crystal  space group  theory  remark  formation energy [eV per atom]
lead tin cadmium telluride (Pb2Sn2CdTe5)  P3m1  r2SCAN+SOC  -  -0.37
ordered Ge0.75Si0.25  P-3m1  PBEsol+SOC  -  0.02
InB3Sb4  Cm  r2SCAN meta-GGA  -  0.40
Hg3SSe2  C2/c  HSE06 hybrid DFT  -  -0.25
CdBaH2O2At2  Cm  DFT-LDA  -  -1.50
niobium nickel silicide (NbNi2Si2)  I4/mmm  BLYP  -  -0.38
rubidium sodium calcium hydride (RbNaCaH4)  I4mm  PET-MAD-S 1.6 (machine-learned potential)  -  -0.32
LaNiGe2Sn  I4mm  r2SCAN+rVV10  -  -0.59
TiCr2CN2  P3m1  RPA@PBEsol  doubtful: it includes the strain energy of another functional's geometry  -0.52
ordered Sn0.5Ge1.5SiN4  R-3m  LDA+SOC  doubtful: it includes the strain energy of another functional's geometry  -0.50
AlInB2SbP3  Pmm2  PET-MAD-S 1.6 (machine-learned potential)  -  -0.04
AlAgSe2O8  C2/m  LAK  doubtful: it includes the strain energy of another functional's geometry  -1.27
ZrRbKClI3Br2  P1  r2SCAN+rVV10  doubtful: it includes the strain energy of another functional's geometry  -1.88
LuAcO2Se  C2/m  GGA-PBEsol  -  -3.03
intermetallic Zr2Ir3Ga2  R-3m  vdW-DF-C09  doubtful: it includes the strain energy of another functional's geometry  -0.66
ordered KCuSe0.5Te0.5  P-6m2  WC  -  -0.58
Mg2AlNbO6  I4/m  GGA-PBEsol  -  -2.65
ordered Cs0.5Rb0.5NaCdO2  Cm  r2SCAN meta-GGA  -  -1.29
GaBiO2S  P4mm  DFT-LDA  -  -1.50
HfAu3S4  P-43m  r2SCAN meta-GGA  -  -0.47
HgAg2Br2I2  P1  WC  doubtful: it includes the strain energy of another functional's geometry  -0.42
lithium barium thallium antimonide (LiBaTlSb2)  I-4m2  SOGGA11  -  -0.69
Ti3S2Se3Te  P3m1  DFT-LDA  -  -1.25
titanium zinc antimonide (TiZn2Sb)  P4/mmm  GGA-PBEsol  -  -0.13